formula; system; functional; result
second transition state for Hf–O bond cleavage in Hf(OH)3-OHf(OH)3 (HfO2 cluster model) by HCl in aqueous solution; "3 further explicit waters, etchant at 1 mol/L, its parts already together, a path on which the metal first binds the new group; at this point: Hf-O breaks"; ωB97M-V/SMD//B3LYP-D4; "Wiberg index of the scissile Hf–O bond to the leaving group 0.08; IAO net charge q(Hf) of the central atom 1.68 e; IAO partial charge of the leaving oxygen atom -0.85 e"
the first transition state in the aqueous cleavage of the Hf-O bond of Hf(OH)3-OAl(OH)2(H2O) (a cluster model of doped or mixed HfO2) by HCl; "3 further explicit waters, etchant at 1 mol/L, its parts already together, a path on which the metal first binds the new group; at this point: Hf-Cl forms"; ωB97M-V/SMD//B3LYP-D4; "Wiberg index of the scissile Hf–O bond to the leaving group 0.43; IAO net charge q(Hf) of the central atom 1.77 e; IAO partial charge of the leaving oxygen atom -0.85 e; Wiberg bond index of the forming Hf–Cl bond 0.15"
the first transition state in the aqueous cleavage of the Hf-O bond of HfF3-OSi(OH)3 (a cluster model of a silicate of Hf) by HCl; "3 further explicit waters, etchant at 1 mol/L, its parts already together, a path on which the metal first binds the new group; at this point: Hf-Cl forms"; ωB97M-V/SMD//B3LYP-D4; "Wiberg index of the scissile Hf–O bond to the leaving group 0.36; IAO net charge q(Hf) of the central atom 1.91 e; IAO partial charge of the leaving oxygen atom -0.85 e; Wiberg bond index of the forming Hf–Cl bond 0.15"
aqueous Hf(OH)3-OAl(OH)2(H2O); before any attack on the bond shown by the dash; ωB97M-V/SMD//B3LYP-D4; "Wiberg index of the scissile Hf–O bond to the leaving group 1; IAO net charge q(Hf) of the central atom 1.89 e; IAO partial charge of the leaving oxygen atom -0.97 e; HOMO eigenvalue -10.752 eV; E_LUMO (possibly a diffuse state) 0.445 eV"